When Ge2SiN4 in R3m, #160 is calculated with DFT (PBE), the energy of formation is -0.21 eV/atom.
We ran WC on La4Mn3FeSi4 in Pmm2, #25 ((001) plane strained biaxially by -1.5%) and found that its density of states within about 0.4 eV of the Fermi level is 0.811 states/eV per atom, its spin polarisation near the Fermi level is -35.35 % and its largest spin moment on one atom is 1.944 μB.